Crystal; Symmetry; Case; Method; Adsorption energy of whole N2 by a learned potential, which relaxed the structures [eV]
orthorhombic Sc2Si3; Cmcm; (131) surface plane; PET-MAD; -0.68